Calculated properties

TiNbSn2 (Pm)
functional: r2SCAN
V/N: 20.1 A^3/atom

lithium iron oxide Li$_{2}$FeO$_{3}$ (C2/m), double counting: following, bands: pbesol, kelvin: 600
functional: PBEsol+DMFT at 600 K
proportion of states on the magnetic ions at the poorer edge of the DMFT band gap, defined as 0 if the gap is absent or set by a broad band: 30 %

barium vanadium oxide Ba$_{3}$V$_{2}$O$_{7}$ (P2$_{1}$/c)
functional: r2SCAN
formation energy: -2.96 eV per atom

Zn$_{2}$HfGeO$_{6}$ (P-1)
functional: r2SCAN
formation energy: -2.30 eV per atom

columbite-type cadmium metavanadate
functional: r2SCAN
formation energy: -2.28 eV per atom

HfMnNiZn$_{2}$Ge$_{4}$ (Amm2)
functional: r2SCAN
formation energy: -0.25 eV per atom

zirconium tungsten telluride ZrWTe$_{4}$ (P-6m2)
functional: r2SCAN+rVV10
net magnetization: 0.00 μB per atom

lithium nitridoferrate(III) (Ibam)
functional: HSE06
V/N: 9.3 A^3/atom

BaZnSb2 (I4/mmm)
functional: r2SCAN
formation energy: -0.74 eV per atom

strontium vanadium oxide SrV$_{2}$O$_{5}$ (P2$_{1}$2$_{1}$2$_{1}$)
functional: r2SCAN+U
formation energy: -2.78 eV per atom

Mg2Ta7V2Be32C26 (P4/mmm)
functional: PBEsol
formation energy: -0.32 eV per atom

Sc$_{3}$Se$_{3}$S (C2/m)
functional: r2SCAN+rVV10
V/N: 21.8 A^3/atom

Zn3InGaN4 (Pca21)
functional: r2SCAN
density: 6.49 g/cm³
ΔE vs. competing phases: 34 meV/atom
atomisation energy per atom: 3.35 eV per atom
electronic density of states at the Fermi level N(E$_{F}$): 0.00 per eV per atom

NiAuO2(NO3) (Pbca)
functional: r2SCAN+rVV10
net magnetization: 0.00 μB per atom

Ac-Co-Ni compound AcCoNi$_{4}$ (P-6m2), (10-10) facet
functional: PBEsol
γ$_{surf}$: 1.72 J m-2

nickel gold selenide Ni$_{2}$Au$_{2}$Se$_{5}$ (Pca2$_{1}$)
functional: r2SCAN+rVV10
density: 8.99 g/cm³
ΔE vs. competing phases: 67 meV/atom
atomisation energy per atom: 3.62 eV per atom
electronic density of states at the Fermi level N(E$_{F}$): 0.18 per eV per atom